Computed values

formula & space group & method & density [g/cm³] & mean distance to the nearest neighbour [Å] & lattice constant a [Å] & lattice constant b [Å] & lattice constant c [Å] & β of the conventional cell [°] \\
\hline
V$_2$TaTiC$_4$ & C2/m & DFT-r2SCAN & 8.011 & 2.100 & 10.02 & 3.032 & 5.248 & 100.1 \\